Computed values

formula; symmetry; expt.; functional; result
CaC2-type barium peroxide; -; formation enthalpy -629.7 kJ/mol (298 K); PBEsol; E_form -1.99 eV atom⁻¹
Fe2Ge3; P-4c2; -; HSEsol; Fe spin moment 2.53 μ_B